compound; space group; case; method; result
Y8C3Se4O; R-3m; neutral Se vacancy (site 2 of 2), 32-atom cell; r2SCAN; density of states within about 0.4 eV of the Fermi level 0.307 states/eV per atom
Hf2Nb2CN3; P2/m; -; r2SCAN+SOC; density of states within about 0.4 eV of the Fermi level 0.362 states/eV per atom
famatinite Cu3SbS4; -; substitutional nickel on the copper site (Ni_Cu) (site 1 of 2), 1 in 12; LDA; density of states within about 0.4 eV of the Fermi level 0.382 states/eV per atom
CaLa3Te4; P63/mmc, #194; substitutional selenium on the tellurium site (Se_Te) (next to 3 Ca and 3 La), 12.5% Se; SOGGA; density of states within about 0.4 eV of the Fermi level 0.587 states/eV per atom
Ta2NbSb; P42/mmc, #131; neutral niobium-on-tantalum antisite defect (Nb_Ta), 32-atom cell; r2SCAN+SOC; density of states within about 0.4 eV of the Fermi level 0.516 states/eV per atom
Pd2SnSe3; P-3, #147; neutral helium interstitial defect (He_i), 36-atom cell; HSE06; density of states within about 0.4 eV of the Fermi level 0.423 states/eV per atom
Mg2FeGa3; P63/mmc, #194; -; HSE06; "density of states within about 0.4 eV of the Fermi level 0.243 states/eV per atom; spin polarisation near the Fermi level -11.08 %; largest spin moment on one atom 2.676 μB"
TaCo2Al; Fm-3m; Ga substituting for Co, 1 in 16; r2SCAN; "density of states within about 0.4 eV of the Fermi level 0.166 states/eV per atom; spin polarisation near the Fermi level 86.02 %; net spin moment of the cell 16 μB; largest spin moment on one atom 1.260 μB"